First-principles data

LaRu2(110) (Fd-3m)/AlP(110) (F-43m) interface / r2SCAN+rVV10 with HSE06 band edges (remark: this method failed a lab check: a barrier's change between two metals on one substrate) / n-type Schottky barrier: 0.72 eV / p-type Schottky barrier: 1.55 eV
Zn0.7Ti0.3O1.11N0.12–1L MoTe2 interface / r2SCAN with hybrid band edges (remark: a learned potential made the glass; this method failed its lab check) / electron injection barrier: 0.998 eV / hole injection barrier: 1.577 eV
1L h-BN/Bi(01-12) / r2SCAN+rVV10 with HSE06 band edges / n-type Schottky barrier: 2.85 eV / p-type Schottky barrier: 2.771 eV
HfO2(001) (tetragonal zirconia type)–CuAu(101) interface / r2SCAN+rVV10 with HSE06 band edges / n-type Schottky barrier: 1.87 eV